Simulation summary

Calculations on Sn_Si at a Lomer edge dislocation in silicon (Fd-3m) (Burgers vector 1/2⟨110⟩, line along ⟨110⟩, glide plane (001), core structure: 5/7 ring, one defect per 15.4 Å of line) with r2SCAN (remark: this method missed its lab check; the crystal between the cell's cores is strongly sheared) yield an Eb to the dislocation (Eb > 0 attractive), EF − E_VBM = 0.21 eV of 0.99 eV and an Eb to the dislocation (Eb > 0 attractive), EF − E_VBM = 0.54 eV of 0.99 eV.

Calculations on substitutional Rh on the Mo site at the 1/2⟨111⟩ 71° mixed dislocation in molybdenum (Im-3m) (Burgers vector b = 1/2⟨111⟩, ξ = ⟨111⟩, glide on (110), linear defect density of 1 per 8.1 Å) with RPBE on PBEsol geometries (remark: the same calculation in r2SCAN missed its lab check in other metals) yield a defect–dislocation binding energy, positive for attraction of 0.85 eV.

With RPBE on PBEsol geometries, we obtain for Co on Ir's site at the 1/2⟨110⟩ 60° dislocation in Ir (Fm-3m) (Burgers vector 1/2⟨110⟩, line along ⟨110⟩, glide plane (111), one defect per 8.1 Å of line) (remark: the same calculation in r2SCAN missed its lab check in other metals) a defect–dislocation binding energy, positive for attraction of 0.40 eV.

Calculations on substitutional Mo solute on the Co site at the core of a basal-slip ⟨a⟩ edge dislocation in cobalt (P63/mmc) (b = 1/3⟨11-20⟩, ξ ∥ ⟨1-100⟩, gliding on (0001), periodic images of the defect 8.7 Å apart along the line) with RPBE (remark: the same calculation in r2SCAN missed its lab check in other metals) yield a defect–dislocation binding energy, positive for attraction of 0.13 eV.

With RPBE on PBEsol geometries, we obtain for W-site Os impurity at the screw dislocation (b = 1/2⟨111⟩) in tungsten (Im-3m) (1/2⟨111⟩ dislocation, line along ⟨111⟩, one defect every 8.2 Å along the dislocation) (remark: the same calculation in r2SCAN missed its lab check) a defect–dislocation binding energy, positive for attraction of 0.62 eV.

Calculations on substitutional Rh (Cu site) at the 1/2⟨110⟩ dislocation of edge character in copper (Fm-3m) (Burgers vector b = 1/2⟨110⟩, ξ = ⟨112⟩, glide on (111), linear defect density of 1 per 8.7 Å) with PBEsol (remark: the same calculation in r2SCAN missed its lab check) yield a defect–dislocation binding energy, positive for attraction of 0.08 eV.

With RPBE on PBEsol geometries, we obtain for Ag on Pd's site at the 1/2⟨110⟩ edge dislocation in Pd (Fm-3m) (Burgers vector 1/2⟨110⟩, line along ⟨112⟩, glide plane (111), one defect per 9.5 Å of line) (remark: the same calculation in r2SCAN missed its lab check) a defect–dislocation binding energy, positive for attraction of 0.13 eV.

Calculations on Ga replacing Al at an edge-type threading dislocation with an a-type Burgers vector in aluminum nitride (P63mc) (Burgers vector 1/3⟨11-20⟩, line along [0001], glide plane (1-100), core structure: 4 ring, one defect per 10.0 Å of line) with HSE06 on r2SCAN geometries (remark: the same calculation in r2SCAN missed its lab check in Si; the clean core has a lower form, which was corrected for; the core shifts or is rebuilt, so it depends on the defects' spacing) yield an Eb to the dislocation (Eb > 0 attractive), EF − E_VBM = 0.5 eV of 0.40 eV and an Eb to the dislocation (Eb > 0 attractive), EF − E_VBM = 3.72 eV of 0.61 eV.